[PBEsol ΔSCF on HSE06+D3(BJ) geometries] a-HfO₂-coated MoS₂ monolayer, O atom (bonded to 3 Hf at 2.02 to 2.25 Å; 1.9 Å from the defect's centre; 4.9 Å into the amorphous HfO2 from the interface) at an O vacancy (charge +2; 5.1 Å into the amorphous HfO2 from the interface) in a stack (remark: atoms' shifts narrowly missed their lab check; one small model of the interface; includes a wider rearrangement of the stack): O 1s chemical shift from the average binding energy in the bulk-like region of the amorphous HfO₂ in the absence of the defect = 0.81 eV, initial-state term of the O 1s XPS chemical shift, measured from the mean peak position within the amorphous HfO₂ layer of the model without the defect = 0.84 eV, total minus initial-state O 1s BE shift, both measured from the mean line inside the amorphous HfO₂ with the defect absent = -0.03 eV
[LAK ΔSCF on r2SCAN geometries] amorphous InGaO_x (In/Ga = 1/2), O atom (neighbours Ga at 1.82 Å (which has 4 O), Ga at 1.87 Å (4 O), In at 2.15 Å (5 O); 2.58 Å from the defect) at an O vacancy holding one H (charge +1; as H on metal; the missing O was bonded to 2 In and 2 Ga; nearest metals Ga at 1.9 Å, In at 2.1 Å, In at 2.3 Å, Ga at 2.5 Å and Ga at 3.7 Å) (remark: not checked against measurements; a learned potential made the glass; the structure isn't a minimum in HSE06; without the cell's charged background, about 0.2 eV higher per unit of positive charge): E_B(O 1s) − ⟨E_B(O 1s, defect-free film)⟩ = 0.99 eV
[LAK ΔSCF on r2SCAN geometries] amorphous InZnO_x (In/Zn = 2/1), O atom (neighbours Zn at 1.92 Å (which has 4 O), Zn at 1.93 Å (4 O), Zn at 1.95 Å (4 O), Zn at 1.99 Å (4 O)), pristine, quenched model 3 (remark: not checked against measurements; a learned potential made the glass): E_B(O 1s) − ⟨E_B(O 1s, defect-free film)⟩ = 0.62 eV
[r2SCAN ΔSCF] amorphous GaZnO_x (Ga/Zn = 5/1), O atom (neighbours Ga at 1.86 Å (which has 3 O), Ga at 1.91 Å (5 O), Ga at 1.96 Å (5 O); 2.92 Å from the defect) at interstitial H (charge -1; as H on metal; nearest metals Ga at 1.5 Å, Ga at 2.5 Å, Ga at 2.8 Å, Ga at 2.9 Å and Ga at 2.9 Å) (remark: not checked against measurements; a learned potential made the glass; usually not the lowest form at this charge; includes a lasting rearrangement of the glass; without the cell's charged background, about 0.2 eV higher per unit of positive charge): E_B(O 1s) − ⟨E_B(O 1s, defect-free film)⟩ = -0.58 eV
[r2SCAN ΔSCF on HSE06 geometries] nitrided SiO₂ on the (0001) and (000-1) faces of 4H-SiC, O atom (bonded to 1 H at 1.02 Å and 1 Si at 1.58 Å with an angle of 109°; bonded to the added H; 1.3 Å into the amorphous SiO2 from the interface at the C face (000-1) of 4H-SiC) at interstitial H (charge -1; 0.5 Å into the amorphous SiO2 from the interface at the C face (000-1) of 4H-SiC) in a stack (remark: atoms' shifts narrowly missed their lab check; one small model of the interface; its carriers may lie in a trap of the stack's own; the H stays a proton, with its electrons on the stack's own atoms): O 1s binding energy shift with respect to the same atom without the defect = -2.04 eV
[PBEsol ΔSCF on r2SCAN geometries] m-HfO₂, pair made of Ti replacing Hf and Y replacing Hf, charge -1, atom: O with 1 Ti at 1.82 Å, 1 Hf at 2.15 Å and 1 Y at 2.24 Å, 1.8 Å from the defect (remark: such values missed their lab check): O 1s core-level shift relative to the same site in the perfect crystal = -0.21 eV, O 1s core-level binding energy shift relative to the average over O sites in the perfect crystal = -0.45 eV
[r2SCAN ΔSCF on r2SCAN+rVV10 geometries] Si(100)-(2×1), with one NH2 and one H on each dimer, and every NH2 on the same side of the row, O atom (in CO2; bonded to C, and to Si of the surface) of reacted CO2 (inserted into a surface Si-Si bond), coverage 0.85 per nm² (remark: not checked against measurements; other products may be lower): O 1s XPS chemical shift referenced to the O atom bonded to C in the free CO₂ molecule = -5.19 eV, initial-state term of ΔE_B(O 1s) relative to O attached to C in CO₂ gas = -1.70 eV, screening contribution to the O 1s binding energy shift with respect to O bound to C in gaseous CO₂ = -3.49 eV
[PBEsol ΔSCF on HSE06 geometries] amorphous HfO2 on amorphous SiO2, O atom (bonded to 1 H at 1.01 Å, 1 Si at 1.65 Å and 1 Hf at 2.24 Å; bonded to the added H; 0.2 Å into the amorphous HfO2 from the interface) at interstitial H (charge +1; 0.1 Å into the amorphous SiO2 from the interface) in a stack (remark: atoms' shifts narrowly missed their lab check; one small model of the interface): O 1s binding energy shift with respect to the same atom without the defect = 2.36 eV, initial-state O 1s binding energy shift relative to the same atom in the defect-free structure = 1.76 eV, final-state relaxation contribution to the O 1s BE shift vs. the same atom with no defect = 0.60 eV
[HSE06 ΔSCF on r2SCAN geometries] amorphous GaZnO_x (Ga/Zn = 1/1), O atom (neighbours Ga at 1.82 Å (which has 4 O), Zn at 1.91 Å (4 O), Zn at 2.04 Å (4 O)), pristine, quenched model 7 (remark: not checked against measurements; a learned potential made the glass): E_B(O 1s) − ⟨E_B(O 1s, defect-free film)⟩ = -0.50 eV
[HSE06 ΔSCF on r2SCAN geometries] α-quartz SiO₂ (space group P3₂21), pair made of Sn replacing Si and a Na interstitial defect, charge +1, atom: O with 1 Si at 1.63 Å, 1 Sn at 1.94 Å and 1 Na at 2.36 Å, 1.9 Å from the defect (remark: such values missed their lab check): ΔE_B(O 1s) relative to the perfect crystal = 0.64 eV
[PBEsol ΔSCF on HSE06 geometries] amorphous Al₂O₃/amorphous SiO₂ heterostructure, O atom (bonded to 1 H at 1.02 Å, 1 Si at 1.75 Å and 1 Al at 1.85 Å; bonded to the added H; 0.5 Å into the amorphous SiO2 from the interface) at interstitial H (charge +1; 0.1 Å into the amorphous Al2O3 from the interface) in a stack (remark: atoms' shifts narrowly missed their lab check; one small model of the interface; includes a wider rearrangement of the stack; includes this model's interface dipole): O 1s chemical shift from the average binding energy in the bulk-like region of the amorphous Al₂O₃ in the absence of the defect = 2.44 eV, initial-state term of the O 1s XPS chemical shift, measured from the mean peak position within the amorphous Al₂O₃ layer of the model without the defect = 2.03 eV, total minus initial-state O 1s BE shift, both measured from the mean line inside the amorphous Al₂O₃ with the defect absent = 0.41 eV
[r2SCAN ΔSCF] sapphire (Al₂O₃), pair made of Ga replacing Al and La replacing Al, charge 0, atom: O with 3 Al at 1.83 to 1.94 Å and 1 La at 2.49 Å, 2.5 Å from the defect (remark: such values missed their lab check): ΔE_B(O 1s) relative to the perfect crystal = -0.61 eV, initial-state component of the oxygen 1s XPS chemical shift, referenced to the defect-free host = -0.47 eV, core-hole screening component of the oxygen 1s XPS chemical shift vs. the defect-free crystal = -0.14 eV
[LAK ΔSCF on r2SCAN geometries] amorphous In-Ga-Zn oxide (In:Ga:Zn = 3:2:1), O atom (neighbours Zn at 2.09 Å (which has 4 O), In at 2.10 Å (7 O), In at 2.13 Å (5 O), In at 2.14 Å (6 O); 3.76 Å from the defect) at interstitial H (charge -1; as H on metal; nearest metals Zn at 1.7 Å, Zn at 1.8 Å, Ga at 3.1 Å, Zn at 3.1 Å and Ga at 3.2 Å) (remark: not checked against measurements; a learned potential made the glass; usually not the lowest form at this charge; without the cell's charged background, about 0.2 eV higher per unit of positive charge): E_B(O 1s) − ⟨E_B(O 1s, defect-free film)⟩ = -0.84 eV
[PBEsol ΔSCF on r2SCAN geometries] m-HfO₂(010) with TiN(001) top and bottom electrodes and 7.5 additional O atoms per nm², O atom (bonded to 2 Ti at 1.92 to 2.11 Å and 1 Hf at 2.07 Å; 2.9 Å from the defect's centre; 1.8 Å into the monoclinic HfO2(010) from the electrode's outer plane) at N on O's site (1.5 Å into the monoclinic HfO2(010) from the electrode's outer plane) in a stack (remark: atoms' shifts narrowly missed their lab check; one small model of the interface; includes a wider rearrangement of the stack): O 1s binding energy shift with respect to the same atom without the defect = -0.65 eV, initial-state O 1s binding energy shift relative to the same atom in the defect-free structure = -0.48 eV, final-state relaxation contribution to the O 1s BE shift vs. the same atom with no defect = -0.17 eV
[r2SCAN ΔSCF] a-InGaZnO (In:Ga:Zn = 5:1:3), O atom (neighbours In at 2.08 Å (which has 5 O), In at 2.09 Å (5 O), Zn at 2.13 Å (3 O), In at 2.45 Å (6 O); 3.12 Å from the defect) at an O vacancy holding two H (charge 0; as two H on metals; the missing O was bonded to 2 In and 2 Zn; nearest metals In at 2.1 Å, Zn at 2.3 Å, In at 2.4 Å, Zn at 2.6 Å and Zn at 3.7 Å) (remark: not checked against measurements; a learned potential made the glass): E_B(O 1s) − ⟨E_B(O 1s, defect-free film)⟩ = 0.23 eV
[HSE06 ΔSCF] amorphous ZrO₂/amorphous Al₂O₃ heterostructure, O atom (bonded to 3 Al at 1.77 to 1.83 Å; 1.9 Å from the defect's centre; 3.2 Å into the amorphous Al2O3 from the interface) at an O vacancy (charge +2; 4.2 Å into the amorphous Al2O3 from the interface) in a stack (remark: atoms' shifts narrowly missed their lab check; one small model of the interface; includes a wider rearrangement of the stack; includes this model's interface dipole): O 1s chemical shift from the average binding energy in the bulk-like region of the amorphous ZrO₂ in the absence of the defect = 1.42 eV